DFT results

RPBE on rescaled r2SCAN geometries (VASP) predicts that Sc on Al's site at the antiphase boundary on (111) in cubic Al3Sc intermetallic (Pm-3m, No. 221) (1/2[1-10] translation across the fault plane) (remark: not checked against measurements) has a segregation energy (on the site nearest the fault plane, negative if bound) of -0.236 eV and a segregation energy (on the lowest site near the fault, negative if bound) of -1.207 eV.
r2SCAN-D4/SMD//B3LYP-D4 gives the aqueous cleavage of the Si-O bond of Si(OH)2-O in the ring Si(OH)2O(SiH2O)2 (a cluster model of strained SiO2) by HF (3 further explicit waters, etchant at 1 mol/L, associative path) (remark: this method missed its lab check; in ωB97M-V/SMD it lies below a neighboring minimum, so is no barrier from that side) a Gibbs energy of the second transition state relative to the separated reactants (Si-O breaks and H transfer, 25 °C) of 36.6 kJ/mol.
ωB97M-V/SMD//B3LYP-D4 with no outer waters predicts that the reaction [Co(H2O)6]²⁺ + CO3²⁻ ⇌ [Co(CO3)(H2O)4] + 2 H2O in aqueous solution (ligand, in any protonation state: carbonate) (remark: this method missed its lab check; the method's mean absolute error on like measurements is 8.1 log units) has a log10 of the binding constant at 25 °C of 16.4 and a standard Gibbs energy of reaction at 25 °C of -93.7 kJ/mol.
RPBE//rev-vdW-DF2 predicts that CH3C(CH2)O(ads) on Ru(10-15) (remark: the same calculation in rev-vdW-DF2 missed its lab check) has a formation energy (against CH4(g), H2O(g) and H2(g)) of 2.55 eV.
r2SCAN (VASP) predicts that interstitial Cu at the triple Shockley stacking fault (5,3) on (0001) in hexagonal SiC (P63mc, No. 186) (4H polytype, Zhdanov notation read towards the Si face, charge state +1) has a Bader charge of Cu (on the lowest site in or beside the fault) of 0.3 e, a shortest Cu-C distance (on the lowest site in or beside the fault) of 1.966 Å, a Bader charge of Cu (far from the fault) of 0.3 e and a shortest Cu-C distance (far from the fault) of 1.963 Å.
DFT-PBEsol predicts that H at the Σ11 (332)[1-10] symmetric tilt grain boundary in bcc Mo (A = 0.93 nm² per solute) (remark: only its sign in r2SCAN was checked against measurements) has a Rice-Wang change in the work of separation per solute atom (negative if embrittling) (solute at its most stable site on either fracture surface) of -0.45 eV.
HSE06 on r2SCAN geometries gives an O atom (bonded to 3 In and 1 Zn at 1.93 to 2.50 Å) in amorphous In-Zn oxide (In:Zn = 1:1) (defect-free, quenched sample 2) (remark: such values missed their lab check; a learned potential made the glass) a quadrupole coupling C_Q of ¹⁷O of 2.91 MHz.
CCSD(T)//ωB97X-D3(BJ) predicts that the gas-phase dissociative ionization e⁻ + SiH2(NH2)2 → SiH(NH2)2⁺ + H + 2 e⁻ (remark: not checked against measurements) has a thermochemical threshold energy at 0 K of 9.82 eV.
rev-vdW-DF2//r2SCAN+rVV10 predicts that the reaction O-H* + HfCp2Cl2 → O-Hf(C5H5)2Cl* + HCl (HfCp2Cl2 = dichlorobis(cyclopentadienyl)hafnium) at a full inhibitor layer of acetic acid (bound by AcOH + OH* → C2H3O2* + H2O; 3.4 per nm²), less one molecule per cell, on amorphous SiO2 surface bearing 4.1 OH groups per nm² (simulation cell cross-section 1.45 nm²) (remark: not checked against measurements; one patch of a glass that a learned potential made; the separated products may be too high; the slab has a lower form) has a reaction energy (from the separated reactants to the separated products) of -0.01 eV.
DFT-PBEsol predicts that a lone manganese adatom on monolayer MoS2 (remark: the same calculation in r2SCAN+rVV10 missed its lab check on metal adatoms; functionals disagree on its spin) has an adsorption energy from the free atom (negative if bound) of -1.659 eV.
optB88-vdW//PBE0-D3(BJ) predicts that the gas-phase reaction Ir(EtCp)(chd) → Ir(EtCp) + chd (chd: 1,3-cyclohexadiene) (remark: not checked against measurements) has a reaction enthalpy at 298 K of 432.3 kJ/mol.
r2SCAN+rVV10//rev-vdW-DF2 gives the reaction CH3C(C)O* → CH3CO* + C* on Rh(111) (remark: not checked against measurements; the slab's lower magnetic state isn't used) a reaction energy (each species adsorbed separately) of -0.24 eV.
rev-vdW-DF2 gives atomic H adsorbed on Si-terminated tetragonal MoSi2(112) precovered with 3.2 Cl per nm² (1.24 nm² cell) (remark: this method missed its lab check on clean surfaces) a formation energy (against H2(g)) of -0.27 eV and a change in adsorption energy from the clean surface (positive if weaker) of 0.25 eV.
DFT-PBEsol predicts that B1 MgO with 2 substitutional Be on the Mg sublattice per 16-formula-unit supercell (one quasi-random cell, (001) film clamped to the lattice of VN, space group P1, pseudocubic axes a ≤ b) (remark: the same calculation in PBEsol on the r2SCAN+rVV10 structure missed its lab check) has an optical permittivity along a of 3.15, an optical permittivity along b of 3.18 and an optical permittivity along c of 3.23.
ωB97M-V//ωB97X-D3(BJ) predicts that the dissociation of gas-phase GaHCl2⁺ into GaCl2⁺ and H (remark: not checked against measurements) has a dissociation energy at 0 K of 0.48 eV.
DFT (r2SCAN) gives an O vacancy holding one H (charge 0; as H on metal; the missing O was bonded to 2 In and 2 Zn; nearest metals Zn at 1.7 Å, Zn at 1.7 Å, In at 2.7 Å, Ga at 3.0 Å and In at 3.2 Å) in a-InGaZnO4 obtained at a quenching rate of 270 K ps⁻¹ (remark: not checked against measurements; a learned potential made the glass; the structure isn't a minimum in HSE06; it may ionize in a larger cell; this form is never the stable one in HSE06) a standard deviation of the whole ESR pattern from In, Ga and H hyperfine splittings of 584.8 mT, a standard deviation of the whole ESR pattern from In, Ga and H hyperfine splittings (without the nucleus that adds most) of 17.4 mT and a participation ratio of the spin (as a share of a cell of about 170 atoms) of 0.035.